First-principles data

trigonal ordered TiSe0.5S1.5 (P-3m1) | r²SCAN+rVV10 | magnetization M: 0.0 μB per atom